First-principles data

We ran r²SCAN+rVV10 on an M-phase (P21/c) HfO2 (-111) film with 6 layers of metal ions and vacuum on both sides (bare, doped with 1 Nb for Hf and 1 N for O per 44 Å² cell, dopants in the outermost cation layer) (remark: not checked against measurements) and found that its solution energy (taking up monoclinic NbON and giving off monoclinic HfO2) is 0.072 eV per Nb and its change on doping in the vacuum-level step (face near the dopants minus far face) is -0.22 eV.